Crystal, Symmetry, System, Functional, Remark, Result
WScSiGe, Pmc21, -, SevenNet-l3i5 (machine-learned potential), doubtful: it relaxed to a cell whose proportions differ from the given one's by over 8%, lowest optical-branch frequency at the BZ center (negative for an imaginary mode) 84.72 cm-1
monoclinic LiYO2, P21/c, +1.2% biaxial strain in the (001) plane, vdW-DF-cx, -, average electron effective mass 0.47 m_0
MoW2Ta2, I4mm, "(001) biaxial strain, ε = +3%", BLYP, doubtful: the differences between the cells may be largely numerical noise or rounding, "near-Fermi-level density of states (DOS, window half-width ≈ 0.2 eV) 0.577 states/eV per atom"
Ti3NbGe4Si4, C2, -, PET-OMat-S (machine-learned potential), -, bulk modulus 133 GPa